Computed values

PdGa3Sn (P21/m), (010) surface, 3.9 Å film by GGA-PBEsol → WF 4.35 eV
MgV6P4 (P-6m2) by r²SCAN → lattice parameter along the a axis 7.240 angstrom, c-axis lattice parameter 3.272 angstrom
ordered Hf₀.₆Ti₀.₄S₂ (C2/m) by PET-MAD-S 1.6+D3(BJ) (machine-learned potential) → enthalpy of formation -1.77 eV per atom
SrMg₆La₅, (001) surface slab, thickness ≈ 8 Å, indexed as {110} in the underlying cubic cell by r²SCAN → WF 3.38 eV
AlSCl (P2₁/m), neutral H interstitial (Hᵢ), relative to the pure elements, supercell of 48 atoms by r2SCAN+D3(BJ) → E_f 2.17 eV
Nb₄Ru (C2/m), (110) facet, thickness t = 12.7 Å by WC → theoretical band gap 0.00 eV
BaMgAu₂Zn₂ (P3̄m1), (101̄0) facet, thickness t = 3.9 Å by optB88-vdW (remark: doubtful: it includes the strain energy of another functional's geometry) → surface energy 1.20 J/m²
TiRuIrSn (I4̄m2), Bi replacing Sn (BiSn), 1 out of 8 by HSE → D(E) averaged from about 0.4 eV below to about 0.4 eV above EF 0.248 states/eV per atom
TiVMoCo (F4̄3m), (110) facet, thickness t = 4.2 Å by LDA → WF 4.58 eV
Zr6C3N2 (C2/m), neutral C vacancy (site 1 of 2), 33-atom cell by LDA → D(E) averaged from about 0.4 eV below to about 0.4 eV above EF 0.379 states/eV per atom
Mg₆Cd₉Bi₂Se₁₃ (Cm), well-separated dopants by PBEsol+D3(BJ) (remark: doubtful: it includes the strain energy of another functional's geometry) → pair interaction energy (negative = attractive) 0.005 eV
MgPdF₆ (R3̄), (101̄0) facet, thickness t = 4.3 Å by r²SCAN → avg. NN distance rNN 1.897 angstrom, slab thickness between the outermost nuclei 5.366 angstrom, minimum nearest-neighbour distance 1.836 angstrom
ordered W₀.₄Mo₀.₆Se₂ (Cm), 2D form, 1-layer slab by HSE06+D3(BJ) → effective mass of electrons 0.40 m_e
ordered Hg₀.₂₅Zn₀.₇₅O (Pmn2₁), Se replacing O (SeO) (site 2 of 3), 1 out of 16 by r²SCAN → lattice parameter along the a axis 6.798 angstrom, unit cell dimension b 5.789 angstrom, c-axis lattice parameter 5.502 angstrom, mean dopant-site bond length (CN = 3) 2.398 angstrom, volume change per atom 3.698 %
Sc₃SiSe₂ (Immm) by HSE (remark: doubtful: it includes the strain energy of another functional's geometry) → enthalpy of formation -1.53 eV per atom
ordered In₀.₂₅Ga₀.₇₅N (Pmm2), neutral Ga on the In site (GaIn), supercell size: 32 atoms by r²SCAN → average outward movement of the atoms coordinating the defect site -0.155 angstrom, maximum displacement of a host atom from its unrelaxed position 0.163 angstrom
NiTa₂O₆ (nickel tantalate) (P4₂/mnm), Ru replacing Ni (RuNi), 1 out of 4 by r2SCAN+rVV10 → net μ_spin per cell 6 Bohr magnetons, maximum spin magnetic moment on a single atom 1.688 Bohr magnetons
Sc₄Ga₂O (I4/mmm), (100) facet, thickness t = 6.3 Å by GGA-PBEsol → WF 3.09 eV
YMoN₃ (Pmc2₁) by GGA-PBEsol → effective mass of electrons 0.75 m_e
Li₂O (lithia) (Pnma), (010) facet, thickness t = 4.6 Å by rigid-ion Morse (force field) → surface energy 1.01 J/m²
In₅AlAs₆ (Pm), neutral vacant In site (VIn) (site 4 of 5), relative to the pure elements, supercell of 24 atoms by PET-OMAD-S+D3(BJ) (machine-learned potential) → E_f 3.18 eV
ordered LiTe₀.₅S₁.₅ (P2₁/c), (001) facet, thickness t = 7.7 Å by HSE → ionisation energy 6.12 eV
Hf₈Co₄SnSb₃ (Cm) by r2SCAN+rVV10 → average volume per atom 19.1 A^3/atom
O1-NiO2 (P-3m1), Cu substituting for Ni, 1 in 9 by mBEEF → net μ_spin per cell 1 Bohr magnetons, maximum spin magnetic moment on a single atom 0.534 Bohr magnetons